crystal	system	theory	remark	result
amorphous SiO2 with 4.1 OH per nm²	reaction O-H* + O-In(OH)2* → (O)2In(OH)* + H2O (condensation; following O-H* + InMe3 → O-InMe2* + CH4 and then O-InMe2* + H2O → O-InMe(OH)* + CH4 and then O-InMe(OH)* + H2O → O-In(OH)2* + CH4; the grafted In is bonded to one O and one OH of the surface), 1.45 nm² cell	r2SCAN+rVV10	one patch of a glass that a learned potential made	ZPE correction to the forward activation energy -0.15 eV; ΔZPE (reactants → separated products) -0.06 eV
the reaction RhH(PF3)4* → Rh(PF3)4* + H* on Rh(111) precovered with 5.7 CO per nm²	1.57 nm² cell	rev-vdW-DF2	this method missed its lab check on clean surfaces' barriers; any barrier to entering the layer is left out	apparent activation energy relative to the gas-phase reactant -0.87 eV